Compound & Symmetry & Case & Theory & Remark & Result & measured \\
\hline
Zn$_{2}$SbBr & P$\bar{4}$m2, no. 115 & - & r²SCAN & - & m$_{e}$* 0.17 m0 & - \\
SnPb$_{5}$Si$_{2}$ & I$\bar{4}$, no. 82 & - & vdW-DF-cx & - & average volume per atom 35.3 Å^3/atom & - \\
In$_{2}$BiPO$_{8}$ & Immm, no. 71 & - & MACE-MPA-0+D3(BJ) (machine-learned potential) & - & formation energy -1.57 eV per atom & - \\
hexagonal WSi2 & P6222 & +1% uniaxial strain along [1-100] & WC & - & calculated band gap E$_{g}$ 0.00 eV & WSi2 (hexagonal, P6222): band gap 0.4 eV (film, from temperature dependence of resistivity, resistivity versus temperature) \\
Ag$_{2}$HgSnS$_{2}$Se$_{2}$ & Fmm2, no. 42 & - & DFT-LDA & - & formation energy -0.24 eV per atom & - \\
CrAl$_{3}$Ga & R$\bar{3}$m, no. 166 & - & SCAN & doubtful: the cell and its end members may not have kept one structure & formation energy referenced to the Im$\bar{3}$m phases of CrGa$_{4}$ and CrAl$_{4}$ -1.812 meV atom⁻¹ & - \\
PtGaAgZn & P4mm, no. 99 & - & HSE & - & density of states within about 0.2 eV of the Fermi energy 0.280 states/eV per atom; elastic constant C$_{11}$ 173.0 GPa; elastic constant C$_{12}$ 26.73 GPa; elastic constant C$_{13}$ 69.83 GPa; elastic constant C$_{33}$ 108.4 GPa; elastic constant C$_{44}$ -19.47 GPa & - \\
Ag$_{2}$InF$_{5}$ & Immm, no. 71 & - & r2SCAN+D3(BJ)-ATM & - & ε$_{s}$ 9.2 & - \\